DFT results

Pd6S (P-31c) by r²SCAN => PDOS(EF) of palladium 4d orbitals per eV per atom of Pd 0.46, PDOS(EF) of sulfur 3p orbitals per eV per atom of S 0.52
InNb6Te3Se5 (P-6, no. 174) by r²SCAN => PDOS(EF) of indium 5s orbitals per eV per atom of In 0.028, PDOS(EF) of indium 5p orbitals per eV per atom of In 0.42, PDOS(EF) of niobium 4d orbitals per eV per atom of Nb 0.48, PDOS(EF) of tellurium 5s orbitals per eV per atom of Te 0.016, PDOS(EF) of tellurium 5p orbitals per eV per atom of Te 0.078, PDOS(EF) of selenium 4p orbitals per eV per atom of Se 0.079
YRh4O8 (yttrium rhodium oxide) (R-3m, no. 166) by r²SCAN => PDOS(EF) of yttrium 4d orbitals per eV per atom of Y 0.004, PDOS(EF) of rhodium 4d orbitals per eV per atom of Rh 0.16, PDOS(EF) of oxygen 2p orbitals per eV per atom of O 0.051
Ni8Pt2Sn (C2/m) by r²SCAN => PDOS(EF) of nickel 3d orbitals per eV per atom of Ni 1.26, PDOS(EF) of platinum 5d orbitals per eV per atom of Pt 0.67, PDOS(EF) of tin 5s orbitals per eV per atom of Sn 0.071, PDOS(EF) of tin 5p orbitals per eV per atom of Sn 0.23
CrFePt2 (I-4m2) by r²SCAN => PDOS(EF) of chromium 3d orbitals per eV per atom of Cr 0.82, PDOS(EF) of iron 3d orbitals per eV per atom of Fe 0.54, PDOS(EF) of platinum 5d orbitals per eV per atom of Pt 0.44
intermetallic PtAu15 (P-6m2, no. 187) by r²SCAN => PDOS(EF) of platinum 5d orbitals per eV per atom of Pt 0.42, PDOS(EF) of gold 5d orbitals per eV per atom of Au 0.11
Ti4C2O (C2/m, no. 12) by r²SCAN => PDOS(EF) of titanium 3d orbitals per eV per atom of Ti 0.64, PDOS(EF) of carbon 2p orbitals per eV per atom of C 0.049, PDOS(EF) of oxygen 2p orbitals per eV per atom of O 0.051
Sc6SeS5 (C2/m, no. 12) by r²SCAN => PDOS(EF) of scandium 3d orbitals per eV per atom of Sc 0.81, PDOS(EF) of selenium 4p orbitals per eV per atom of Se 0.069, PDOS(EF) of sulfur 3p orbitals per eV per atom of S 0.053
intermetallic La2Pd4AuGa3 (P-4m2, no. 115) by r²SCAN => PDOS(EF) of lanthanum 5d orbitals per eV per atom of La 0.77, PDOS(EF) of lanthanum 4f orbitals per eV per atom of La 0.10, PDOS(EF) of palladium 4d orbitals per eV per atom of Pd 0.32, PDOS(EF) of gold 5d orbitals per eV per atom of Au 0.083, PDOS(EF) of gallium 4s orbitals per eV per atom of Ga 0.068, PDOS(EF) of gallium 4p orbitals per eV per atom of Ga 0.64
intermetallic InGa5 (Immm, no. 71) by r²SCAN => PDOS(EF) of indium 5s orbitals per eV per atom of In 0.12, PDOS(EF) of indium 5p orbitals per eV per atom of In 0.21, PDOS(EF) of gallium 4s orbitals per eV per atom of Ga 0.056, PDOS(EF) of gallium 4p orbitals per eV per atom of Ga 0.24
Ta2Mn3Si (P63/mmc) by r²SCAN => PDOS(EF) of tantalum 5d orbitals per eV per atom of Ta 0.65, PDOS(EF) of manganese 3d orbitals per eV per atom of Mn 0.76, PDOS(EF) of silicon 3p orbitals per eV per atom of Si 0.22
EuRu2Si2 (europium ruthenium silicide) (I4/mmm, no. 139) by r²SCAN => PDOS(EF) of europium 5d orbitals per eV per atom of Eu 0.39, PDOS(EF) of europium 4f orbitals per eV per atom of Eu 1.38, PDOS(EF) of ruthenium 4d orbitals per eV per atom of Ru 0.50, PDOS(EF) of silicon 3p orbitals per eV per atom of Si 0.19